Q: What does ωB97M-V//ωB97X-D3(BJ) give for the gas-phase dissociative electron attachment e⁻ + SnH2(NMe3) → SnH(NMe3) + H⁻ (remark: not checked against measurements)?
A: The thermochemical threshold at 0 K is 2.03 eV.

Task: estimate the HSE06 on r2SCAN geometries result for an O atom (bonded to 3 Ga at 1.85 to 1.90 Å) in amorphous InGaZnO4 (defect-free, quenched sample 2) (remark: such values missed their lab check; a learned potential made the glass).
Answer: oxygen-17 quadrupolar coupling C_Q 4.23 MHz

Q: What does transition-state theory on r2SCAN+rVV10 give for the reaction O-H* + AlMe2(OiPr) → O-AlMe2* + iPrOH (AlMe2(OiPr) = isopropoxodimethylaluminium) at a full inhibitor layer of (dimethylamino)trimethylsilane (bound by SiMe3(NMe2) + H* → SiC3H9* + C2H7N; 2.7 per nm²) on a-Al₂O₃ with a surface OH coverage of 7.2 per nm² (1.11 nm² cell, gas at 10 Pa) (remark: not checked against measurements; from a constrained structure, not a true saddle; one patch of a glass that a learned potential made; the slab has a lower form; the top may be a constrained point on the way into the layer; with estimated vibrations)?
A: The activation energy of the reaction from the adsorbed state, from the local Arrhenius slope at 250 °C is 1.01 eV, the log10(A / s⁻¹) for the reaction from the adsorbed state at 250 °C is 13.1, the log10 of the forward rate constant from the adsorbed state (s⁻¹) at 250 °C is 3.4, the log10(k_−1/s⁻¹) for the reverse step at 250 °C is 1.3 and the log10 of the reaction probability per impingement at T = 250 °C is -7.7.

Task: estimate the r2SCAN+rVV10 result for the band of the antisymmetric Si-O stretch of O bonded to two Si (mixed with the rock of CH3 bonded to N; one mode per cell) at the reacting site after the step O-H* + SiMe2(NMe2)2 → O-SiMe(NMe2)2* + CH4 on α-cristobalite SiO2(101) with 4.9 single silanols per nm² (1.6 nm² cell) (remark: not checked against measurements; the product may have lower forms).
Answer: IR band intensity per simulation cell (electric field along the surface normal) 240 km/mol

Task: estimate the DFT (r2SCAN) result for a Ga atom (bonded to 4 O; 3.75 Å from the defect) at an O vacancy (charge +2; the missing O was bonded to 2 In, 1 Ga and 1 Zn; nearest metals In at 2.0 Å, Zn at 2.2 Å, Ga at 2.3 Å, In at 2.7 Å and Zn at 3.3 Å) in amorphous In-Ga-Zn oxide (In:Ga:Zn = 1:3:6) (remark: not checked against measurements; a learned potential made the glass; includes a lasting rearrangement of the glass; without the cell's charged background, about 0.2 eV higher per unit of positive charge; with the core hole its sign may differ).
Answer: Ga 1s BE shift (initial state only) vs. mean Ga BE of the defect-free film -0.09 eV and defect-induced initial-state shift in the Ga 1s binding energy of the same atom 0.34 eV

Q: What does r2SCAN+rVV10 give for Al-doped, O-deficient tetragonal ZrO₂ (P42/nmc) with Al on 6.25% of cation sites and compensating vacancies on 1.56% of O sites (clamped to the polar phase's (111) plane at -3% biaxial strain, in its own lowest orientation, one quasi-random Zr30Al2O63 cell)?
A: The ECN(Al) is 4.1, the mean interatomic distance from Al to its bonded neighbors is 1.828 Å, the ECN(Zr) is 6.5, the mean interatomic distance from Zr to its bonded neighbors is 2.137 Å, the ECN(O) is 3.2 and the mean interatomic distance from O to its bonded neighbors is 2.113 Å.

Task: estimate the detailed balance with unit sticking on rev-vdW-DF2 result for SiF₄(ads) on NiSi(111) with Ni/Si termination (remark: this method missed its lab check on binding energies).
Answer: base-10 logarithm of the desorption rate constant in s⁻¹ at 200 °C 13.0, base-10 logarithm of the desorption rate constant in s⁻¹ at 300 °C 13.2 and base-10 logarithm of the desorption rate constant in s⁻¹ at 400 °C 13.3

Q: What does HSE06-D3(BJ)//r2SCAN+rVV10 give for the reaction [C4H9S]* + Hf(MeCp)2Me(OMe) → Me* + [C4H9S]Hf(MeCp)2(OMe) (Hf(MeCp)2Me(OMe) = methoxo(methyl)bis(methylcyclopentadienyl)hafnium) at a full inhibitor layer of butanethiol (bound by BuSH + OH* → C4H9S* + H2O; 3.3 per nm²) on a-HfO₂ with a surface OH coverage of 6.7 per nm² (1.19 nm² cell) (remark: not checked against measurements; one patch of a glass that a learned potential made)?
A: The ΔE‡ relative to the separated reactants is 0.54 eV, the activation barrier relative to the adsorbed state is 1.62 eV, the energy of the adsorbed products relative to the separated reactants is 0.15 eV and the overall energy change of reaction from isolated reactants to isolated products is 0.72 eV.